Task: estimate the one-shot HSE06 on r2SCAN+rVV10 orbitals and geometries result for an unsupported (111) nanosheet comprising 5 cationic layers of orthorhombic Pbcn-HfO$_2$ (reference cell for hkl: 4.9 × 5.7 × 5.2 Å, adsorbate loading per face: 2 H$_2$O per 48 Å²) (remark: not checked against measurements; sensitive to the arrangement of H; the k-mesh can miss a band edge).
Answer: mean ionization potential (IP) of the top and bottom surfaces 8.34 eV, χ (mean of both faces) 1.88 eV and calculated band gap E$_g$ (counting any surface states) 6.45 eV

Q: What does PBE0-D3(BJ)//ωB97X-D3(BJ) give for the gas-phase dissociative ionization e⁻ + WO2(NMe2) → WO2 + NMe2⁺ + 2 e⁻ (remark: not checked against measurements; a ground state's spin is unsure; the ion is taken intact, though it has a lower isomer)?
A: The thermochemical onset at 0 K is 12.99 eV.

Task: estimate the rev-vdW-DF2 result for an ordered monolayer of the thiol C4H10S (R-SH → RS* + ½ H2, R = butyl) on bare Ir(111) substrate (1-molecule cell, 3.93 molecules/nm²) (remark: not checked against measurements; a thicker slab probably binds a little more strongly).
Answer: energy change per molecule on reaction of the gas with the uncoated surface (negative if energy is released) -2.04 eV and areal reaction energy ΔE/A (uncoated surface and gas as reference, ΔE < 0 favorable) -8.0 eV/nm²

Task: estimate the DFT-HSE06 result for a Ge dangling-bond site (backing atoms Ge, Ge, O) with incorporated hydrogen in the vicinity of the interface of Al$_2$O$_3$ with (001)-oriented Ge (depth 0.2 Å in the Ge, lower (001) face against Al$_2$O$_3$, interface 2) (remark: one site in one model; shallow levels aren't counted; a lower structure may be missing).
Answer: most stable charge state over the full Ge bandgap 0.00 e

Task: estimate the rev-vdW-DF2 result for an ordered monolayer of the alkene C20H40 (Si-H* + R-CH=CH2 → Si-CH2CH2R*, R = octadecyl) on (111)-oriented silicon passivated with one hydrogen atom on each topmost atom (2-molecule cell, 3.13 molecules/nm²) (remark: this kind of calculation missed its lab check; such tilts were far too large).
Answer: avg. tail tilt vs. surface normal 58 deg

Task: estimate the r2SCAN+rVV10 result for the polar Pca2₁ phase of HfO$_2$ with 18.8 cat.% In and compensating vacancies on 4.69% of O sites (zero stress, one Hf$_{26}$In$_6$O$_{61}$ special quasirandom structure (SQS)).
Answer: mean Bader net atomic charge on indium 2.00 e, mean Bader net atomic charge on hafnium 2.73 e and mean Bader net atomic charge on oxygen -1.36 e

Q: What does ωB97M-V//ωB97X-D3(BJ) give for the gas-phase reaction MoO2Br2 + SiF(OH)(OSiH3)2 → MoO2(OSiF(OSiH3)2)Br + HBr (second reactant: a molecular model of a silanol beside a fluoride; surface modeled: silica) (remark: not checked against measurements)?
A: The 298 K reaction enthalpy is 5.2 kJ/mol, the Gibbs free energy of the products relative to the reactants at 100 °C and 1 bar is 26.9 kJ/mol, the Gibbs free energy of the products relative to the reactants at 200 °C and 1 bar is 32.8 kJ/mol, the Gibbs free energy of the products relative to the reactants at 300 °C and 1 bar is 38.7 kJ/mol and the Gibbs free energy of the products relative to the reactants at 400 °C and 1 bar is 44.5 kJ/mol.

Task: estimate the HISS result for a Si dangling bond (backed by three Si, a model of the Pb1 centre) near the interface of SiO$_2$ on Si(001) (0.6 Å into the Si from interface 2, total charge 0, reaction: Si-H + H2O → Si-OH + H2) (remark: one path at one site in one model; not checked against measurements).
Answer: energy of the initial state with respect to a lone neutral passivated site and a free H$_2$O molecule 0.12 eV and energy of the transition state with respect to a lone neutral passivated site and a free H$_2$O molecule 1.76 eV